Calculated properties

compound  symmetry  case  theory  remark  result
Sr₃Zn₃Al(001) slab  C2/m  outermost layer Sr, subsurface Al  r2SCAN  -  E_vac − EF 2.4 eV
Al₃O₃N  R3̄m  gadolinium incorporated on the aluminum sublattice (GdAl), site 6c at 0 0 0.37  r²SCAN with HSE06 band edges  -  ZPL energy for electron capture by the +1 charge state 4.79 eV; reorganization energy for electron capture by the q = +1 defect 1.32 eV; avg. phonon energy (e⁻ capture at q = +1) 78 meV; lower bound to the Huang-Rhys S factor for electron capture at a centre in charge state +1 16.9; configuration-coordinate crossing-point barrier for electron capture by the +1 charge state 2.26 eV; peak photon energy emitted if electron capture by the +1 charge state is radiative 3.46 eV
β-Sr2SiO4  P21/c  interstitial Sr  r²SCAN with HSE06 band edges  further charges may be stable  (+1/+2) CTL above the VBM 5.23 eV; (+1/+2) CTL below the CBM 1.11 eV; (0/+1) CTL above the VBM 5.75 eV; (0/+1) CTL below the CBM 0.59 eV
Hf₅B₆(001) slab  Cmmm  outermost layer Hf₂B₄, subsurface Hf₃B₂  r2SCAN  -  E_vac − EF 4.3 eV
palladium selenate  C2/c  carbon incorporated on the oxygen sublattice (CO), site 8f at 0.02 0.23 0.08  r²SCAN with HSE06 band edges  -  (+1/+2) CTL above the VBM 0.25 eV; (+1/+2) CTL below the CBM 3.05 eV; (0/+1) CTL above the VBM 0.93 eV; (0/+1) CTL below the CBM 2.37 eV
Al2O3  -  F migration by the interstitial mechanism, θ-phase, charge -1  r2SCAN  this method missed its lab check  E_mig for diffusion along [0 1 0] 0.69 eV
Nb₃GaC(001) slab  Cmcm  outermost layer Nb, subsurface C and, on the other side, outermost layer NbGa, subsurface Nb  r2SCAN  -  average surface energy 2.56 J/m²; isotropic part of the mean tensile surface stress 3.7 N/m
3C-silicon carbide  F4̄3m  interstitial cobalt (Coᵢ)  r²SCAN with HSE06 band edges  -  photoluminescence linewidth at 300 K for recombination of a valence-band hole with the defect in charge state 0 0.41 eV